{"compound": "Hf₀.₅Zr₀.₅O₂:(Ca,Ta) in the polar Pca2₁ phase, on 6.25% and 12.5% of cation sites respectively", "system": "mechanically free, single SQS configuration Hf₁₃Zr₁₃Ta₄Ca₂O₆₄, uniform polarization flip, spacer layers turn polar and polar layers turn into spacers", "method": "HSE06 on r²SCAN+rVV10 geometries", "calculated electronic band gap (at the transition state) [eV]": 5.0}
{"compound": "rock salt-type GaN:Be,Zr (16.7% Be, 16.7% Zr, relative to all cations)", "system": "zero pressure, one Ga₃₂Be₈Zr₈N₄₈ SQS", "method": "r²SCAN+rVV10", "remark": "the same calculation in HSE06 missed its lab check", "calculated electronic band gap (counting any defect levels) [eV]": 2.5}
{"compound": "anatase TiO2 with 1 C for Ti in 16 formula units", "system": "stress-free, space group P1", "method": "DD-PBE0 on r²SCAN+rVV10 geometries", "remark": "not checked against measurements", "calculated electronic band gap [eV]": 3.6}
{"compound": "rock salt AlN with P on 2.08% of the anion sites", "system": "Al₄₈PN₄₇ supercell, cell shape and volume relaxed to zero stress", "method": "HSE06 on r²SCAN+rVV10 geometries", "remark": "this method missed its lab check", "calculated electronic band gap (counting any defect levels) [eV]": 5.1}